Calculated properties

With vdW-DF-cx, we obtain for guanajuatite (Bi₂Se₃) a net moment of 0.00 μB/atom.
Calculations on γ-Mg₂SiO₄ with r2SCAN+rVV10 yield a net moment of 0.00 μB/atom.
Calculations on La₃Y₅Mg₄Te₄Se₁₂ (space group Pm, No. 6) with HSE06 yield a net moment of 0.00 μB/atom.
With r2SCAN+rVV10, we obtain for ZnBe₃Te₄ (space group P6₃mc, No. 186) a net moment of 0.00 μB/atom.
Calculations on Be8Se9 (space group C2) with r2SCAN+rVV10 yield a net moment of 0.00 μB/atom.
Calculations on CsPb₃O₆ (space group Cmcm, No. 63) with r2SCAN yield a net moment of 0.00 μB/atom.
With r2SCAN+U, we obtain for Ni(HF₂)₃ (space group P1̄, No. 2) (remark: the magnetic order is undecided) a net moment of 0.00 μB/atom.
With r2SCAN+rVV10, we obtain for Nb₆Sn₃C₄ (space group P3̄1m, No. 162) a net moment of 0.00 μB/atom.
With r2SCAN, we obtain for Mn₂ThU₇N₁₆ (space group Amm2, No. 38) a net moment of 0.08 μB/atom.
With r2SCANh, we obtain for LiCa3ErO5 (space group C2) (remark: 4f moments left out) a net moment of 0.00 μB/atom.
With r2SCAN, we obtain for Mg₄Ti₃O₁₀ (space group C2, No. 5) a net moment of 0.00 μB/atom.
With r2SCAN+rVV10, we obtain for RuPt₂ (space group P6₃/mmc, No. 194) a net moment of 0.00 μB/atom.
Calculations on Mg4B6O13 (space group I-43m) with r2SCAN yield a net moment of 0.00 μB/atom.
With r2SCAN, we obtain for Ta₁₂VO₃₃ (space group C2, No. 5) (remark: the magnetic order is undecided) a net moment of 0.02 μB/atom.
Calculations on Ga(NH₃)(NH₂)F₂ (space group Aem2, No. 39) with r2SCAN+rVV10 yield a net moment of 0.00 μB/atom.
Calculations on Cu₄Sn₃Sb (space group P6̄m2, No. 187) with r2SCAN+rVV10 yield a net moment of 0.00 μB/atom.